First-principles data

a fit to the RPA's screening (on r2SCAN's bands) predicts that pyrochlore Sc2Si2O7 has a screening parameter μ of 1.52 Å⁻¹.
r2SCAN+U predicts that Ba3 Mn1 O4 (P-421c) has a density ρ of 5.59 g/cm³.
r2SCAN gives Ba4 Mn8 O27 Sr5 Ti1 (R-3m) a calculated bandgap energy of 2.47 eV.
r2SCAN+rVV10 predicts that the (001) surface of ZrTe3 (P21/m) has a work function φ of 5.01 eV.